Computed values

Within DFT (r2SCAN), Pd₄Ag₃Zn (P4/mmm, tetragonal) is found to have a crystallographic density Dx of 10.88 g/cm3, an energy above the convex hull of competing phases of 10 meV per atom, a cohesive energy (E_coh) of 3.52 eV/atom and a DOS at the Fermi level of 0.31 per eV per atom.
Rb₆Sn₂O₇ (P2₁, monoclinic) was studied in DFT (r2SCAN), where its crystallographic density Dx equals 4.21 g/cm3 and its cohesive energy (E_coh) equals 3.71 eV/atom.
Y2GaAl5 (P4/mmm) was studied in DFT-PBEsol, where its crystallographic density Dx equals 4.24 g/cm3, its energy above the convex hull of competing phases equals 12 meV per atom and its DOS at the Fermi level equals 0.33 per eV per atom.
Within DFT (r2SCAN), Ni3As (I-4) is found to have a crystallographic density Dx of 8.91 g/cm3, an energy above the convex hull of competing phases of 31 meV per atom, a cohesive energy (E_coh) of 4.37 eV/atom and a DOS at the Fermi level of 0.51 per eV per atom.
Within rev-vdW-DF2, Ta₄BTe₄ (Pbam, orthorhombic) is found to have a crystallographic density Dx of 9.33 g/cm3, an energy above the convex hull of competing phases of 16 meV per atom and a DOS at the Fermi level of 0.46 per eV per atom.
Within r2SCAN+rVV10, LiMg₃Pd₂AgSn₃ (P3m1, trigonal) is found to have a crystallographic density Dx of 6.43 g/cm3, an energy above the convex hull of competing phases of -13 meV per atom, a cohesive energy (E_coh) of 3.41 eV/atom and a DOS at the Fermi level of 0.32 per eV per atom.
Cs₄Rb₂O (I4/mmm, tetragonal) was studied in DFT (r2SCAN), where its crystallographic density Dx equals 2.34 g/cm3, its energy above the convex hull of competing phases equals 34 meV per atom, its cohesive energy (E_coh) equals 1.49 eV/atom and its DOS at the Fermi level equals 0.44 per eV per atom.
Within DFT (r2SCAN), HfTi₂Nb₄Mo (C2/m, monoclinic) is found to have a crystallographic density Dx of 8.59 g/cm3, an energy above the convex hull of competing phases of 42 meV per atom, a cohesive energy (E_coh) of 5.88 eV/atom and a DOS at the Fermi level of 1.15 per eV per atom.
Within DFT (r2SCAN), TbBO₃ (R3̄c, rhombohedral) is found to have a crystallographic density Dx of 6.00 g/cm3 and an energy above the convex hull of competing phases of 47 meV per atom.
W₃O₆(BO₃)₂ (P1, triclinic) was studied in r2SCAN+U, where its crystallographic density Dx equals 6.12 g/cm3.
Within DFT (r2SCAN), Pd₅GaI₂ (I4/mmm, tetragonal) is found to have a crystallographic density Dx of 8.31 g/cm3, an energy above the convex hull of competing phases of 10 meV per atom, a cohesive energy (E_coh) of 3.59 eV/atom and a DOS at the Fermi level of 0.25 per eV per atom.
WTeSe (C2/m, monoclinic) was studied in HSE06+D3, where its crystallographic density Dx equals 9.95 g/cm3 and its energy above the convex hull of competing phases equals 32 meV per atom.
MgIn₄P₄Te (R3m, rhombohedral) was studied in r2SCAN+rVV10, where its crystallographic density Dx equals 4.55 g/cm3, its energy above the convex hull of competing phases equals 39 meV per atom and its cohesive energy (E_coh) equals 3.36 eV/atom.
Within r2SCAN+rVV10, Cu₂CdSiTe₂Se₂ (Fmm2, orthorhombic) is found to have a crystallographic density Dx of 5.70 g/cm3, an energy above the convex hull of competing phases of 31 meV per atom and a cohesive energy (E_coh) of 3.40 eV/atom.
Within r2SCAN+U, Cr12O17S (P2/c) is found to have a crystallographic density Dx of 5.09 g/cm3 and an energy above the convex hull of competing phases of 55 meV per atom.
K₇Mg₇H₈F₁₃ (P4̄m2, tetragonal) was studied in DFT (r2SCAN), where its crystallographic density Dx equals 2.63 g/cm3, its energy above the convex hull of competing phases equals 17 meV per atom and its cohesive energy (E_coh) equals 3.71 eV/atom.
Within DFT (r2SCAN), Lu₂Ir₅InB₂ (Cmmm, orthorhombic) is found to have a crystallographic density Dx of 16.25 g/cm3, an energy above the convex hull of competing phases of 142 meV per atom, a cohesive energy (E_coh) of 6.56 eV/atom and a DOS at the Fermi level of 0.43 per eV per atom.
HgBr₂ (P3̄m1, trigonal) was studied in r2SCAN+rVV10, where its crystallographic density Dx equals 6.80 g/cm3, its energy above the convex hull of competing phases equals 19 meV per atom and its cohesive energy (E_coh) equals 1.76 eV/atom. In experiments on HgBr2 (Cmc21), the cohesive energy is 109.1 kcal/mol (298 K). In experiments on HgBr2 (orthorhombic, Cmc21), the density is 6.08 g/cm³.
MgGeSe₃ (Pm, monoclinic) was studied in DFT (r2SCAN), where its crystallographic density Dx equals 4.32 g/cm3, its energy above the convex hull of competing phases equals 61 meV per atom and its cohesive energy (E_coh) equals 3.36 eV/atom.
VP₄ (C2/c, monoclinic) was studied in DFT (r2SCAN), where its crystallographic density Dx equals 3.51 g/cm3 and its cohesive energy (E_coh) equals 4.09 eV/atom.
Within r2SCAN+rVV10, Sr₂PtAs₂ (Cmc2₁, orthorhombic) is found to have a crystallographic density Dx of 6.82 g/cm3, an energy above the convex hull of competing phases of 31 meV per atom and a cohesive energy (E_coh) of 4.40 eV/atom.
Within DFT (r2SCAN), Cr₃N (C222₁, orthorhombic) is found to have a crystallographic density Dx of 6.14 g/cm3, an energy above the convex hull of competing phases of 162 meV per atom, a cohesive energy (E_coh) of 4.08 eV/atom and a DOS at the Fermi level of 0.41 per eV per atom.
L10 PtHg was studied in DFT (r2SCAN), where its crystallographic density Dx equals 18.67 g/cm3, its energy above the convex hull of competing phases equals 84 meV per atom, its cohesive energy (E_coh) equals 3.08 eV/atom and its DOS at the Fermi level equals 0.24 per eV per atom.
Within DFT (r2SCAN), ZnTh₆S₄ (Cmcm, orthorhombic) is found to have a crystallographic density Dx of 9.36 g/cm3, an energy above the convex hull of competing phases of 64 meV per atom, a cohesive energy (E_coh) of 5.92 eV/atom and a DOS at the Fermi level of 0.62 per eV per atom.
PbTi₂SnW₂O₁₂ (P1, triclinic) was studied in DFT (r2SCAN), where its crystallographic density Dx equals 7.32 g/cm3 and its cohesive energy (E_coh) equals 6.10 eV/atom.
YB₁₂ (Fm3̄m, cubic) was studied in DFT (r2SCAN), where its crystallographic density Dx equals 3.46 g/cm3, its energy above the convex hull of competing phases equals -11 meV per atom, its cohesive energy (E_coh) equals 6.30 eV/atom and its DOS at the Fermi level equals 0.07 per eV per atom. In experiments on YB12 (Fm-3m), the density is 3.442 g/cm³ (UB12 type).
Within DFT (r2SCAN), V₂Mn₃Fe₄AlSi₂ (P3̄m1, trigonal) is found to have a crystallographic density Dx of 7.23 g/cm3, an energy above the convex hull of competing phases of 68 meV per atom, a cohesive energy (E_coh) of 4.49 eV/atom and a DOS at the Fermi level of 0.20 per eV per atom.
Within r2SCAN+rVV10, Bi14O14(TeO3)4TeSe2 (Fmm2) is found to have a crystallographic density Dx of 8.56 g/cm3, an energy above the convex hull of competing phases of 8 meV per atom and a cohesive energy (E_coh) of 3.96 eV/atom.
Within DFT (r2SCAN), CuBS2 (I-42d) is found to have a crystallographic density Dx of 4.09 g/cm3, an energy above the convex hull of competing phases of -15 meV per atom and a cohesive energy (E_coh) of 4.43 eV/atom.
ZnInSbTe (Pca2₁, orthorhombic) was studied in DFT (r2SCAN), where its crystallographic density Dx equals 5.60 g/cm3, its energy above the convex hull of competing phases equals 33 meV per atom and its cohesive energy (E_coh) equals 2.55 eV/atom.
Heusler ScPd₂Sn was studied in r2SCAN+rVV10, where its crystallographic density Dx equals 9.05 g/cm3, its cohesive energy (E_coh) equals 5.05 eV/atom and its DOS at the Fermi level equals 0.417 per eV per atom.
Within DFT (r2SCAN), La₆BiS₇ (R3, rhombohedral) is found to have a crystallographic density Dx of 5.92 g/cm3, an energy above the convex hull of competing phases of 61 meV per atom, a cohesive energy (E_coh) of 5.59 eV/atom and a DOS at the Fermi level of 0.56 per eV per atom.